| Formula | Space group | System | Theory | Remark | Result |
|---|---|---|---|---|---|
| La2TeSO2 | Aem2 | - | PBE | - | density 5.997 g/cm³; mean distance to the nearest neighbour 2.437 Å; lattice constant a 6.168 Å; lattice constant b 13.79 Å; lattice constant c 6.115 Å; mean distance from S to its nearest neighbour 2.473 Å |
| ZrTiGe2Si2 | C2 | - | PBEsol | - | density of states within about 0.2 eV of the Fermi level 0.352 states/eV per atom |
| PdIrGe | P4/nmm | neutral Ge_Pd defect, 24-atom supercell, referenced to the pure elements | MACE-MPA-0 (machine-learned potential) | doubtful: the cell's symmetry or starting geometry may have kept it from a lower structure | formation energy -0.08 eV |
| Ni3Fe2 | - | (100)-oriented film, parent-cubic {211} orientation, thickness of about 7 Å, with replacement of the outermost nickel by cobalt | r²SCAN | - | density of states within about 0.2 eV of the Fermi level 0.904 states/eV per atom; spin polarisation near the Fermi level -66.87 %; largest spin moment on one atom 3.069 μB |
| Zr2CN(110) | P4/mmm | 13.8-Å-thick slab | r2SCAN+SOC | - | density of states within about 0.2 eV of the Fermi level 0.243 states/eV per atom |
| CuNaO2 | C2/m | Zn_Cu defect, 1 in every 6 substituted | PET-MAD-S 1.6+D3(BJ) (machine-learned potential) | - | substitution energy -0.50 eV |
| MnLi2Na4BrCl7 | Pmm2 | closely spaced dopants | SevenNet-l3i5 (machine-learned potential) | - | interaction energy of the pair (negative for attraction) -0.010 eV |
| MgHfB4 | Pmmm | - | r²SCAN | - | lattice constant a 3.119 Å; lattice constant b 3.475 Å; lattice constant c 5.367 Å |